r2SCAN gives TaNb₃C₂ [Pmn2₁] an electronic DOS in a window of about ±0.4 eV centered on the Fermi energy of 0.311 states/eV per atom. HSE06 gives a neutral vacancy on the iridium sublattice (11-fold site) in ScIr₆Si₄ [P-6m2] (33 atoms per supercell) an electronic DOS in a window of about ±0.4 eV centered on the Fermi energy of 0.229 states/eV per atom. r2SCAN gives Mn₂Ga₂AlIn [Amm2] an electronic DOS in a window of about ±0.4 eV centered on the Fermi energy of 0.486 states/eV per atom, a degree of spin polarisation around EF of -23.63 % and a maximum site-projected spin moment of 2.742 Bohr magnetons. r²SCAN+D4 predicts that a neutral vacancy on the lanthanum sublattice (site 1 of 7) in La₁₃Zn₂ [P-1] (30 atoms per supercell) has an electronic DOS in a window of about ±0.4 eV centered on the Fermi energy of 1.317 states/eV per atom.